DFT results

SnO2 (P42/mnm) with Se on 1.04% of the O sites (5.7×10²⁰ cm⁻³), periodic array of neutral dopants, at the undoped r2SCAN lattice, site symmetry m, no spin-orbit coupling
functional: LAK on r2SCAN geometries
remark: the same calculation in HSE06 missed its lab check; another form is close in energy, and other methods may prefer it; other states lie between the host-like edges
theoretical doping-induced band gap change between the host-like band edges: 0.099 eV

carbon-doped InAlP2 (P-4m2) containing 3.4×10²⁰ cm⁻³ of substitutional C_In (3.12% of that sublattice), ordered alloy, charge-neutral dopants repeated periodically, cell at the pristine-host r2SCAN lattice, dopant site symmetry m (Cs), spin-orbit omitted
functional: LAK on r2SCAN geometries
remark: not checked against measurements; another form is close in energy, and other methods may prefer it; other states lie between the host-like edges
theoretical doping-induced band gap change between the host-like band edges: -0.001 eV